Simulation summary

| formula | case | method | remark | smallest pseudocubic lattice constant [Å] | median of the three pseudocubic lattice parameters [Å] | longest cell edge in the pseudocubic setting [Å] |
|---|---|---|---|---|---|---|
| monoclinic ZrO2 of space group P21/c doped with La (3.12% of cation sites) and Y (3.12% of cation sites), compensated by vacancies on 1.56% of O sites | stress-free, one quasi-random Zr30LaYO63 cell | LDA | not checked against measurements | 5.106 | 5.203 | 5.256 |
| monoclinic (P21/c) HfO2 with La on 6.25% of the cation sites and compensating vacancies on 1.56% of the O sites | stress-free, one quasi-random Hf30La2O63 cell | r2SCAN+rVV10 | not checked against measurements | 5.111 | 5.227 | 5.268 |
| cerium-doped HfO2, antipolar orthorhombic phase (Pbca), dopant concentration 3.12% of cation sites | stress-free, one quasi-random Hf31CeO64 cell | PBEsol | - | 5.006 | 5.059 | 5.227 |
| charge-compensated Sc-doped HfO2, space group Pbcn (No. 60), 6.25% cation-site doping, 1.56% of O sites vacant | stress-free, one quasi-random Hf30Sc2O63 cell | r2SCAN+rVV10 | not checked against measurements | 4.917 | 5.202 | 5.680 |
| P21/c monoclinic phase of HfO2 with Te dopants occupying 3.12% of cation sites | stress-free, one quasi-random Hf31TeO64 cell | HSE06 | not checked against measurements | 5.137 | 5.177 | 5.316 |
| tetragonal (P42/nmc) ZrO2 with Bi on 6.25% of the cation sites and compensating vacancies on 1.56% of the O sites | stress-free, one quasi-random Zr30Bi2O63 cell | HSE06 | not checked against measurements; the tetragonal cell is distorted, and is tetragonal only on average | 5.106 | 5.109 | 5.238 |
| polar Pca2₁ ZrO2 containing Al on 6.25% of cation sites together with compensating O-site vacancies on 1.56% of O sites | clamped to the polar phase's (001) plane at +1% biaxial strain, in its own lowest orientation, one quasi-random Zr30Al2O63 cell | r²SCAN | not checked against measurements | 5.031 | 5.105 | 5.329 |
| ZrO2 in the tetragonal P42/nmc phase with 18.8% cerium substitution on the cation sublattice | stress-free, one quasi-random Zr26Ce6O64 cell | r2SCAN+rVV10 | - | 5.149 | 5.151 | 5.246 |
| Hf0.5Zr0.5O2:V,N (P21/c monoclinic) with 6.25% cation-site V and 3.12% anion-site N | stress-free, one quasi-random Hf15Zr15V2O62N2 cell | HSE06 | not checked against measurements | 5.135 | 5.155 | 5.312 |
| P42/nmc-phase HfO2 whose cation sites are 3.12% Sr and whose O sites are 1.56% vacant, the vacancies compensating the dopant | stress-free, one quasi-random Hf31SrO63 cell | LDA | not checked against measurements; the tetragonal cell is distorted, and is tetragonal only on average | 5.038 | 5.040 | 5.113 |
| orthorhombic antipolar HfO2 (space group No. 61, Pbca) containing lutetium on 12.5% and tantalum on 12.5% of its cation sites | stress-free, one quasi-random Hf24Lu4Ta4O64 cell | PBEsol | not checked against measurements | 4.997 | 5.056 | 5.219 |
| antipolar orthorhombic (Pbca) HfO2 with Mg on 3.12% of the cation sites and compensating vacancies on 1.56% of the O sites | clamped to the polar phase's (001) plane at +1% biaxial strain, in its own lowest orientation, one quasi-random Hf31MgO63 cell | LDA | not checked against measurements | 4.917 | 5.025 | 5.226 |
| P42/nmc-phase Hf0.5Zr0.5O2 whose cation sites are 3.12% Be and whose O sites are 1.56% vacant, the vacancies compensating the dopant | clamped to the polar phase's (111) plane at +2% biaxial strain, in its own lowest orientation, one quasi-random Zr16Hf15BeO63 cell | r²SCAN | not checked against measurements; the tetragonal cell is distorted, and is tetragonal only on average | 5.088 | 5.141 | 5.213 |
| O-deficient, K-doped monoclinic ZrO2 (P21/c), 6.25% of cation sites holding K and 4.69% of O sites empty for charge neutrality | stress-free, one quasi-random Zr30K2O61 cell | HSE06 | not checked against measurements | 5.140 | 5.228 | 5.347 |
| Gd,Ga-codoped t-ZrO2 (P42/nmc) with 3.12% Gd and 3.12% Ga on the cation sublattice and 1.56% of O sites vacant for charge compensation | stress-free, one quasi-random Zr30GdGaO63 cell | LDA | not checked against measurements | 5.038 | 5.043 | 5.102 |
| HfO2:Sc,F (P21/c monoclinic) with 12.5% cation-site Sc and 6.25% anion-site F | stress-free, one quasi-random Hf28Sc4O60F4 cell | PBEsol | not checked against measurements | 5.108 | 5.162 | 5.279 |
| nonpolar orthorhombic Pbcn polymorph of HfO2 at an Si cation fraction of 6.25% | clamped to the polar phase's (001) plane at -1% biaxial strain, in its own lowest orientation, one quasi-random Hf30Si2O64 cell | r2SCAN+rVV10 | not checked against measurements | 4.938 | 5.217 | 5.555 |
| O-deficient, Gd-doped monoclinic Hf0.5Zr0.5O2 (P21/c), 12.5% of cation sites holding Gd and 3.12% of O sites empty for charge neutrality | stress-free, one quasi-random Hf14Zr14Gd4O62 cell | PBEsol | not checked against measurements | 5.165 | 5.220 | 5.316 |
| silicon-doped Hf0.5Zr0.5O2, antipolar orthorhombic phase (Pbca), dopant concentration 3.12% of cation sites | stress-free, one quasi-random Zr16Hf15SiO64 cell | r²SCAN | not checked against measurements | 5.015 | 5.080 | 5.232 |
| antipolar Pbca HfO2 co-doped with 6.25% Al and 3.12% Si on the cation sublattice and charge-compensated by 1.56% vacancies on the O sublattice | stress-free, one quasi-random Hf29Al2SiO63 cell | PBEsol | not checked against measurements | 4.988 | 5.031 | 5.162 |
| non-polar orthorhombic (Pbcn) HfO2 with Y on 6.25% of the cation sites and Nb on 6.25% of the cation sites | stress-free, one quasi-random Hf28Y2Nb2O64 cell | LDA | not checked against measurements | 4.905 | 5.145 | 5.632 |
| O-deficient, Er-doped monoclinic ZrO2 (P21/c), 6.25% of cation sites holding Er and 1.56% of O sites empty for charge neutrality | clamped to the polar phase's (111) plane at +2% biaxial strain, in its own lowest orientation, one quasi-random Zr30Er2O63 cell | r²SCAN | not checked against measurements | 5.015 | 5.172 | 5.354 |
| tetragonal (P42/nmc) ZrO2 co-doped with 6.25 at.% La and 6.25 at.% V (cation basis) | stress-free, one quasi-random Zr28La2V2O64 cell | r2SCAN+rVV10 | not checked against measurements | 5.112 | 5.145 | 5.222 |
| tetragonal (P42/nmc) Hf0.5Zr0.5O2 with La on 6.25% of the cation sites and compensating vacancies on 1.56% of the O sites | clamped to the polar phase's (111) plane at +3% biaxial strain, in its own lowest orientation, one quasi-random Hf15Zr15La2O63 cell | PBEsol | not checked against measurements; the tetragonal cell is distorted, and is tetragonal only on average | 5.167 | 5.176 | 5.219 |